Simulation summary

VGaO₂, (112̄0)-oriented slab, slab thickness of about 8 Å, indexed in the ordered cell, Ga atoms nearest the surface replaced with In
functional: LDA+U
remark: doubtful
net magnetization: 0.21 μB/atom